At the RPBE//r2SCAN+rVV10 level, the reaction Zr(OCH3)* + F* + Si(CH3)3(OCH3)(g) → Zr(OCH3)2* + SiF(CH3)3(g) at the added Zr atom (originally bonded to 6 F) on β-ZrF$_4$(100) slab with one ZrF$_4$ unit added (surface area of 1.54 nm² per cell) (remark: not checked against measurements; a state may be metastable) shows a reaction energy ΔE for taking up the ligand of -0.35 eV.